DFT results

Within r2SCAN ΔSCF on r2SCAN+rVV10 geometries, a Cl atom (bonded to Cl, and to O and Hf of the surface) of intact adsorbed Cl2 on bare monoclinic HfO2(001) (coverage 0.95 per nm²) (remark: not checked against measurements; the surface is metastable, as it has a lower form; partly dissociated, with a bond stretched by over 18%; at best metastable, as a reacted form is lower; a bond of the surface opens; less sure, as electrons probably drifted into a level that the hole pulls down) is found to have a core-level Cl 2p3/2 binding-energy shift (relative to Cl bonded to Cl in gaseous Cl2) of -1.37 eV and a final-state (screening) part of the Cl 2p3/2 shift (relative to Cl bonded to Cl in gaseous Cl2) of -2.52 eV.